DFT results

| Compound | Space group | System | Functional | Result |
|---|---|---|---|---|
| magnesium niobium oxide (Mg₃Nb₆O₁₁) | P3̄m1, #164 | - | DFT-HSE06 | net magnetic moment μ 0.00 μB/atom |
| NaErTi2O6 | Pmc21 | (010) surface | r²SCAN+rVV10 | surface energy γ 1.42 J/m² |
| Mn₃Si₂Se₆ | P3̄1c, #163 | - | DFT-r2SCAN | ρ_calc 4.66 g/cm^3; energy relative to competing phases 7 meV atom⁻¹; cohesion energy 3.83 eV/atom |
| ordered Hg₀.₅Cd₀.₅S | P3m1, #156 | - | HSE06 with spin-orbit coupling | computed band-gap energy 1.16 eV |
| barium silver bismuth selenide (BaAgBiSe₃) | P2₁/c, #14 | wavelength: 355, thickness: 2000, diameter: 50, bias: 3, gap: HSE06, bands: semilocal | AMSET (on r²SCAN's bands) | electron mobility in the photodiode 26.2 cm2/V·s; photodiode hole mobility μh 3.5 cm2/V·s |
| Pr₂SiO₄CN₂ | P1̄, #2 | - | DFT-r2SCAN | a-axis lattice thermal conductivity at 300 K (r2SCAN, phonon BTE) 2.74 W/(m·K); r2SCAN lattice thermal conductivity κL in the b direction at 300 K from the phonon Boltzmann equation 2.72 W/(m·K); lattice contribution to the c-axis thermal conductivity at 300 K from Boltzmann transport theory at the r2SCAN level 2.16 W/(m·K); mean free path above which phonons carry half of the heat at 300 K (Boltzmann transport, r²SCAN) 17.4 nm; Tr(κL)/3 of the isotopically pure material at 300 K (BTE, r2SCAN functional) 2.47 W/(m·K); 4ph scattering rate Γ_4ph normalised by the total rate for heat-carrying modes at 300 K (BTE with r2SCAN force constants) 26.6 % |
| barium silver scandium oxide (Ba₂AgScO₄) | P4/mmm, #123 | gap: HSE06, wavelength: 589, thickness: 500 | an independent-particle absorption spectrum (r²SCAN, shifted to HSE06's gap) | computed absorption onset offset E_onset − Eg 0.26 eV; n at 589 nm 2.15; birefringence (λ = 589 nm) 0.084 |
| AgCd2InS4 | Cm | - | phonons at Γ and the response to a field (r²SCAN+rVV10) | relative permittivity εr (static, AMSET input) 9.7; effective polar-optical-phonon (POP) energy 29 meV |